1. Cu₃Mg₂Sc (space group P4/mmm): DFT (r2SCAN) states at the Fermi level per eV per atom of its element (Sc 3d) 0.87, states at the Fermi level per eV per atom of its element (Cu 3d) 0.073
2. Sc3InSe (space group P21/m): DFT (r2SCAN) bulk modulus 73 GPa
3. Fe₂LaB₆ (space group Immm): DFT (r2SCAN) (remark: metallic, and in good metals electrons carry most of the heat) bulk over shear modulus 1.12, longitudinal sound speed 8.29 km/s, transverse sound speed 5.29 km/s, mean sound speed 5.82 km/s, Debye temperature 820 K, minimum lattice thermal conductivity 2.4 W/(m K)
4. TlUAs₂O₈ (space group P3̄m1): r2SCAN+U calculated least direct gap 2.38 eV, calculated band gap with spin-orbit coupling 2.16 eV
5. Ag₅Sb₃ (space group Cmmm): DFT (r2SCAN) nearest neighbours (Ag–Sb) 2.96 Å
6. V₂RhTe₆ (space group C2/m): r2SCAN+rVV10 largest spin moment within a sphere 1.56 μB
7. AgZr₆O (space group P1̄): DFT (r2SCAN) field gradient Vzz (Ag) 5.91 ×10²¹ V/m², field gradient's asymmetry (Ag) 0.27, field gradient Vzz (O) 1.43 ×10²¹ V/m², field gradient's asymmetry (O) 0.93, quadrupole coupling size (O) 0.886 MHz, highest NQR line (O) 0.237 MHz
8. Al₅Fe₆Ta (space group P2/m): DFT (r2SCAN) mean Bader basin volume (Ta) 14.2 Å³, mean Bader basin volume (Fe) 17.1 Å³, mean Bader basin volume (Al) 6.9 Å³
9. BaCuSbSe3 (space group Pbam): r2SCAN+rVV10 distance to the next valence band 0.00 eV
10. Sn3O4 (space group P42/mbc): DFT (r2SCAN) gap slope with pressure 4.8 meV/GPa, calculated gap slope with log volume -0.31 eV, calculated least direct gap slope with log volume -0.94 eV, hydrostatic bulk modulus 64.2 GPa
11. Cu₃Na₂Ge₄O₁₂ (space group P1̄): DFT (r2SCAN) electron mass (at 17° from [10−1]) 1.7 m_e, electron mass (at 9° from [111]) 3.5 m_e, electron mass (at 17° from [1−10]) 22 m_e
12. In₂ZnSe₂S₂ (space group C2): r2SCAN+rVV10 elastic constant (C46) 0.0 GPa